DFT results

Crystal & Space group & System & Method & Remark & Computed energy band gap [eV] \\
\hline
ordered Ge0.25Si0.75O2 & Cmmm, orthorhombic & +1.6% biaxial (001) strain at constant perpendicular cell length & HSE06@PBE & - & 5.55 \\
PdPtFe & P3m1, trigonal & - & DFT (r2SCAN) & not the ground state & 0.00 \\